Computed values

crystal & space group & case & method & remark & result \\
\hline
beta-gallium oxide & - & Li$_{Ga}$ defect, on the Ga site with 4 O neighbours at a mean 1.84 Å, net spin 3 μB at charge +1 and 2 μB at charge 0, in a metastable form at charge 0 & HISS & the spin is unsure & ΔQ (+1/0) 2.50 amu^½ Å; peak atomic displacement for the +1/0 charge-state pair 0.18 Å \\
beta-silicon nitride & P6$_3$/m & (Si$_{N}$ + V$_{N}$) complex, on the N site with 3 Si neighbours at a mean 1.73 Å and the N site with 3 Si neighbours at a mean 1.74 Å, net spin 0 μB at charge 0 and 1 μB at charge -1, in a metastable form at charge -1 & DD-r²SCAN & one charge is never the lowest (negative U) & ΔQ (0/-1) 1.66 amu^½ Å; peak atomic displacement for the 0/-1 charge-state pair 0.18 Å \\
gallium nitride (GaN) & - & Ni$_{i}$ defect, net spin 1 μB at charge +1 and 0 μB at charge 0 & HSE06 & - & ΔQ (+1/0) 4.18 amu^½ Å; peak atomic displacement for the +1/0 charge-state pair 0.42 Å \\
interstitial H near the interface of amorphous SiO2 on amorphous InGaZnO4 (model 2) & - & 3.1 Å into the amorphous InGaZnO4 from interface 1, bonded to 1 O at charge +1, bonded to 1 Zn at charge -1 & HSE06 & one site in one model; one charge is only metastable; the glass itself may hold the carrier; its depth differs with its charge; this method missed its lab check; includes rebonding & ΔQ (+1/-1) 12.9 amu^½ Å \\
baddeleyite-type hafnium oxide & - & (Al$_{Hf}$ + H$_{i}$) complex, net spin 1 μB at charge +1 and 0 μB at charge 0 & r²SCAN & the same atoms are lower as another defect; one charge would lose its carrier to a band & ΔQ (+1/0) 2.39 amu^½ Å; peak atomic displacement for the +1/0 charge-state pair 0.14 Å \\
silicon (Si) & - & (Ga$_{Si}$ + C$_{i}$) complex, net spin 0 μB at charge +1 and 1 μB at charge 0, in a metastable form at charge 0 & HSE06 & it has rearranged away from the named sites & ΔQ (+1/0) 8.60 amu^½ Å; peak atomic displacement for the +1/0 charge-state pair 0.98 Å \\
α-quartz silica & - & S$_{O}$ defect, net spin 0 μB at charge +2 and 1 μB at charge +1 & HISS & it has rearranged away from the named sites; the same atoms are lower as another defect & ΔQ (+2/+1) 9.28 amu^½ Å; peak atomic displacement for the +2/+1 charge-state pair 0.77 Å \\
4H-SiC & P63mc & vacancy of C next to a vacancy of Si, on the hexagonal site of C and the quasi-cubic site of Si, net spin 0 μB at charge -2 and 1 μB at charge -3 & DD-r²SCAN & - & ΔQ (-2/-3) 1.61 amu^½ Å; peak atomic displacement for the -2/-3 charge-state pair 0.18 Å \\
α-alumina & - & Ir$_{i}$ defect, net spin 0 μB at charge +1 and 1 μB at charge 0 & HISS & one charge is never the lowest (negative U) & ΔQ (+1/0) 4.87 amu^½ Å; peak atomic displacement for the +1/0 charge-state pair 0.30 Å \\
gallium arsenide (GaAs) & - & Pt$_{Ga}$ defect, net spin 1 μB at charge 0 and 0 μB at charge -1 & r²SCAN & the spin is unsure & ΔQ (0/-1) 3.55 amu^½ Å; peak atomic displacement for the 0/-1 charge-state pair 0.15 Å \\